NbSn2Se6 in C2/m was studied in r²SCAN+rVV10 (remark: doubtful: it includes the strain energy of another functional's geometry), where its formation energy equals -0.56 eV per atom.

Fe4CoPtNi2 in P4/mmm was studied in PBE (remark: doubtful: it includes the strain energy of another functional's geometry), where its formation energy equals -0.07 eV per atom.

Within PBEsol, ZrTaSi4 in F222 is found to have a formation energy of -0.61 eV per atom.

Within PBE, Li2TaNbO6 in R3 (R3 chemical order, 23% hetero-pairs) (remark: doubtful: it includes the strain energy of another functional's geometry) is found to have a formation energy of -2.49 eV per atom.

Ga2AlSb3 in P63mc was studied in LAK (remark: doubtful: it includes the strain energy of another functional's geometry), where its formation energy equals -0.26 eV per atom.

ordered Hf0.5Zr0.5Se2 in R-3m was studied in PET-MAD-S 1.6 (machine-learned potential), where its formation energy equals -1.22 eV per atom.

RuPt2Ni2Si4 in P3m1 was studied in PBE, where its formation energy equals -0.26 eV per atom.

Within PBEsol, Zr2MoRu3Si3 in Amm2 is found to have a formation energy of -0.79 eV per atom.

Laves phase KBi2 was studied in PBEsol, where its formation energy equals -0.30 eV per atom.

Mg2CuZnO4 in P4/mmm was studied in MACE-MPA-0 (machine-learned potential), where its formation energy equals -1.93 eV per atom.

Pt2Ge in P63/mmc was studied in PBEsol, where its formation energy equals -0.26 eV per atom.

Measurements on Sb2Se3 (orthorhombic, Pnma) find a formation enthalpy of -127 kJ/mol. Within LDA, Sb2Se3 in C2/m (remark: doubtful: it includes the strain energy of another functional's geometry) is found to have a formation energy of -0.21 eV per atom.

A sheet of TaNbO2Se2 was studied in PBE, where its formation energy equals -1.54 eV per atom.

Li6HgCl8 in Fm-3m was studied in MACE-MPA-0 (machine-learned potential), where its formation energy equals -1.65 eV per atom.

YOs3AlSi in P63/mmc was studied in PW91 (remark: doubtful: it includes the strain energy of another functional's geometry), where its formation energy equals -0.33 eV per atom.

TaNb2WC4 in Pmm2 was studied in SCAN (remark: doubtful: it includes the strain energy of another functional's geometry), where its formation energy equals -0.17 eV per atom.